unsupported 4-cation-layer (011) slab cleaved from ferroelectric o-HfO2 (Pca21), polarization along c, 1 OH⁻ adsorbed on the positive surface and 1 H⁺ on the negative surface per 37 Å² cell by r²SCAN+rVV10 (remark: not checked against measurements; sensitive to the arrangement of H; the k-mesh can miss a band edge) → bulk-referenced electron affinity (positive polarization face) 2.35 eV, electron affinity from the bulk CBM at the negative polar surface 1.19 eV